Computed values

compound & symmetry & case & functional & result \\
\hline
NaZnSnSb & P2$_1$2$_1$2$_1$ & (110) face & DFT (r2SCAN) & valence band maximum below the vacuum level 3.94 eV \\
Sc$_3$S$_4$ & R$\bar{3}$m & start: r²SCAN & G0W0@r2SCAN & G0W0 electron lifetime at 2 eV 2.1 fs; electron λ$_{inel}$ (2 eV, G₀W₀) 0.4 nm; electron λ$_{inel}$ (5 eV, G₀W₀) 0.6 nm \\
AsP4 & Cmc21 & - & HSEsol & V/N 23.4 Å^3/atom \\
Hg$_2$GeSiP$_4$ & I$\bar{4}$ & - & hybrid DFT (HSE06) & net magnetic moment μ 0.00 Bohr magnetons per atom \\
ScHfB4 & C2/m & (001) surface & DFT (PBEsol) & surface energy σ 2.85 J/m^2 \\
CaLa$_3$Te$_4$ & Pm$\bar{3}$m & (310) face & DFT (r2SCAN) & surface energy σ 0.59 J/m^2 \\
Li$_2$HgSiSe$_4$ & I$\bar{4}$ & - & r2SCAN+rVV10 & bulk modulus K 38 GPa \\
Cs$_2$NaAcF$_6$ & Fm$\bar{3}$m & - & DFT (r2SCAN) & mass per unit volume 5.06 g/cm3; energy relative to competing phases 60 meV atom⁻¹; cohesive energy per atom 4.64 eV atom⁻¹ \\